I1 N1 Zr1 [P2_1/c] by r2SCAN+rVV10 -> formation energy from the elements -1.67 eV/atom
ordered Sr1.5Ca1.5Mn2O7 [Cm] by r2SCAN meta-GGA -> formation energy from the elements -2.70 eV/atom
B1 Hf1 In1 [P-3m1], spin-restricted by r2SCAN meta-GGA -> formation energy from the elements -0.58 eV/atom
ZnGaAsTe [Pmn21] by r2SCAN+rVV10 -> formation energy from the elements -0.43 eV/atom
Br2 La2 Rh1 [R-3m] by r2SCAN+D3 -> formation energy from the elements -1.54 eV/atom
LiZn2InSe4 [I-42m] by r2SCAN meta-GGA -> formation energy from the elements -0.94 eV/atom
LiH2PO4 [Pna21] by r2SCAN+rVV10 -> formation energy from the elements -1.97 eV/atom; vs measured: formation enthalpy = -1586.6 kJ/mol, or -2.0555 eV/atom (298 K)
Ga4 Nb1 O8 [C2/m] by r2SCAN meta-GGA -> formation energy from the elements -2.23 eV/atom
Ag2 Al1 Sc1 [Fm-3m] by DFT (PBE) -> formation energy from the elements -0.34 eV/atom
V2Rh6B [Fm-3m] by r2SCAN meta-GGA -> formation energy from the elements -0.38 eV/atom
YIrI [P-3m1] by r2SCAN+rVV10 -> formation energy from the elements -1.20 eV/atom
olivine FePO4 by r2SCAN+U -> formation energy from the elements -2.19 eV/atom; vs measured: formation enthalpy = -299.6 kcal/mol (heterosite)